Calculated properties

Compound & System & Method & Remark & Vertical photoionization energy (electron release from charge 0) [eV] & Vertical emission energy if radiative (hole capture at charge 0) [eV] \\
\hline
GaN (gallium mononitride) & V_{N}-As_{N} pair, spin state with total moment 0 μB for defect charge +1 and 1 μB for defect charge 0, metastable form of the defect at charge +1 & HSE06 & such energies were too low in their lab check & 1.35 & 1.86 \\